r²SCAN predicts that orthorhombic Si2CO6 (C222, no. 21) has an electron effective mass of 0.54 m₀. GGA-PBEsol predicts that rhombohedral ordered MgS0.5Se0.5 (R-3m, no. 166) has an electron effective mass of 0.31 m₀. GGA-PBEsol gives Cs2H2SeSO8 (Pc) an electron effective mass of 0.87 m₀. GGA-PBEsol gives triclinic Cd12S10TeSe (P1, no. 1) an electron effective mass of 0.10 m₀. LDA gives a 2D sheet of tetragonal Ge2CO2 (I-4m2, no. 119) (4 ML) an electron effective mass of 0.27 m₀. LDA gives trigonal ordered Sn0.5Si0.5O2 (P321, no. 150) an electron effective mass of 0.57 m₀. GGA-PBE predicts that tetragonal BiSi2NbO8 (I-4m2, no. 119) has an electron effective mass of 1.35 m₀. GLLB-SC gives tetragonal SnZnHgSe4 (I-4, no. 82) an electron effective mass of 0.13 m₀. LDA gives a sheet of WMoS2Se2 (Cm) (1 layer) an electron effective mass of 0.43 m₀. PBE+U predicts that rhombohedral AlZnScO4 (R3m, no. 160) has an electron effective mass of 0.41 m₀. revPBE+D3(BJ) predicts that In2Al3P3As2 (R3m) has an electron effective mass of 0.37 m₀. GGA-PBE predicts that tetragonal HfGeSi4N8 (I-4, no. 82) has an electron effective mass of 0.51 m₀. RPBE gives Mg2LaTaO6 (R-3) an electron effective mass of 1.56 m₀. GGA-PBE predicts that orthorhombic InAl2YN4 (Cmmm, no. 65) has an electron effective mass of 0.15 m₀. PBE+D3(BJ) gives In2SeS (Cm) an electron effective mass of 0.10 m₀. GGA-PBE gives ReO3-type aluminum fluoride an electron effective mass of 0.61 m₀.